Computed values

DFT-r2SCAN predicts that Sr2CuNiCoFeN4 [P-1] has a formation energy per atom of -0.32 eV atom⁻¹.
r2SCAN+U gives Mn2CrO6 [P42/mnm] a formation energy per atom of -1.90 eV atom⁻¹.
r2SCAN+rVV10 gives BiAl3Te6 [P-1] a formation energy per atom of -0.42 eV atom⁻¹.
DFT-HSE06 gives Cd2CoO4 [Fddd] a formation energy per atom of -0.92 eV atom⁻¹.
r2SCAN+rVV10 predicts that Ag2ScSbO5 [C2/c] has a formation energy per atom of -1.77 eV atom⁻¹.
DFT-r2SCAN gives strontium fluorotitanate [P2/c] a formation energy per atom of -3.93 eV atom⁻¹.
DFT-r2SCAN gives Sr4CoFeN4 [P21/m] a formation energy per atom of -0.70 eV atom⁻¹.
DFT-r2SCAN gives La2Mg2Te5 [Cmc21] a formation energy per atom of -1.46 eV atom⁻¹.
r2SCAN+rVV10 predicts that FeScAlCrTe6 [P21] has a formation energy per atom of -0.59 eV atom⁻¹.
r2SCAN+U gives NiCr2GeO6 [Pnma] a formation energy per atom of -1.92 eV atom⁻¹.
DFT-r2SCAN predicts that Li3Pt6Al [Cmmm] has a formation energy per atom of -0.64 eV atom⁻¹.
DFT-HSE06 gives NaFeCr4S8 [F-43m] a formation energy per atom of -0.99 eV atom⁻¹.
DFT-r2SCAN gives Ge2N [P-3m1] a formation energy per atom of 0.27 eV atom⁻¹.
DFT-r2SCAN gives Tc5RuSb [P4/mmm] a formation energy per atom of 0.24 eV atom⁻¹.
r2SCAN+rVV10 predicts that Zr2Te3F2 [P21] has a formation energy per atom of -2.10 eV atom⁻¹.
DFT-r2SCAN predicts that MnBeSi [P21/m] has a formation energy per atom of -0.04 eV atom⁻¹.
r2SCAN+rVV10 gives PdScTe3 [Cm] a formation energy per atom of -0.88 eV atom⁻¹.
DFT-r2SCAN predicts that TaMnCo2 [Fm-3m] has a formation energy per atom of -0.29 eV atom⁻¹.
r2SCAN+rVV10 predicts that SbSiSe4 [P-1] has a formation energy per atom of -0.33 eV atom⁻¹.
r2SCAN+rVV10 predicts that Ti2OsTe4 [Cm] has a formation energy per atom of -0.51 eV atom⁻¹.
DFT-r2SCAN predicts that SrBe3O4 [P-62c] has a formation energy per atom of -2.99 eV atom⁻¹.
DFT-r2SCAN predicts that Co3ZnC [Pm-3m] has a formation energy per atom of 0.10 eV atom⁻¹.
r2SCAN+rVV10 predicts that ScAl4Bi4 [P4/mmm] has a formation energy per atom of 0.06 eV atom⁻¹.
In the lab, ZnO (zincite, P63mc) shows a formation enthalpy of -348.3 kJ/mol (298 K). DFT-r2SCAN predicts that h-BN-type zinc(II) oxide has a formation energy per atom of -1.58 eV atom⁻¹.
DFT-r2SCAN gives AuSbO4 [P21/c] a formation energy per atom of -0.88 eV atom⁻¹.
DFT-r2SCAN predicts that CoPtGa2Te6 [P21/m] has a formation energy per atom of -0.35 eV atom⁻¹.
r2SCAN+rVV10 gives AlNbIrTe5 [Pnma] a formation energy per atom of -0.48 eV atom⁻¹.
DFT-r2SCAN predicts that Zr2SbON3 [P-3m1] has a formation energy per atom of -1.32 eV atom⁻¹.
DFT-r2SCAN gives Mn3Fe [P4/mmm] a formation energy per atom of 0.05 eV atom⁻¹.
DFT-r2SCAN gives AlB4O7(OH) [Pmmn] a formation energy per atom of -2.47 eV atom⁻¹.
DFT-r2SCAN gives CaScCCl [P63mc] a formation energy per atom of -1.15 eV atom⁻¹.
r2SCAN+rVV10 gives terbium diantimonide [P4/nmm] a formation energy per atom of -0.83 eV atom⁻¹.